Calculated properties

WC predicts that wurtzite aluminum nitride (-1.6% biaxial strain in the (10-10) plane) has a hole mass (harmonic mean over directions) of 0.672 m_e.
PW91 predicts that KCu$_2$NbSe$_4$ (Ama2) (remark: doubtful) has a hole mass (harmonic mean over directions) of 0.938 m_e.
GGA-PBE gives TlCu$_3$O$_2$ (R-3m) a hole mass (harmonic mean over directions) of 0.401 m_e.
rev-vdW-DF2 predicts that Al$_3$B$_5$N$_8$ (Pmm2) (remark: doubtful) has a hole mass (harmonic mean over directions) of 1.228 m_e.
GGA-PBE gives Sc$_3$InAlN$_5$ (I4mm) (+3% biaxial strain in the (110) plane, other dimensions held) a hole mass (harmonic mean over directions) of 0.342 m_e.
DFT-LDA gives Cd$_5$Zn$_5$S$_2$Te$_8$ (Cm) (+2% biaxial strain in the (100) plane, other dimensions held) (remark: doubtful: the gap is so narrow that the bands may be inverted) a hole mass (harmonic mean over directions) of 0.139 m_e.
GGA-PBEsol predicts that Cu2ScAlO4 (C2/m) (-0.5% uniaxial strain along [010]) (remark: doubtful) has a hole mass (harmonic mean over directions) of 0.999 m_e.
DFT-LDA predicts that Li$_7$NbAs$_4$ (C2/c) (remark: doubtful) has a hole mass (harmonic mean over directions) of 0.940 m_e.